Q: What does RPBE//rev-vdW-DF2 give for the reaction RuCp2* → Ru(cyclo[CCHCHCHCH])(Cp)* + H* on Ru(0001) precovered with 7.5 H per nm² (1.59 nm² cell) (remark: the reactant is unbound in this method, so this means little)?
A: The activation barrier from the adsorbed reactant is 0.19 eV.

Q: What does optB88-vdW//rev-vdW-DF2 give for C₂H₅(ads) → CH₃CH(ads) + H(ads) on the Mo(321) surface (remark: the same calculation in rev-vdW-DF2 missed its lab check)?
A: The activation barrier from the adsorbed reactant is 0.91 eV.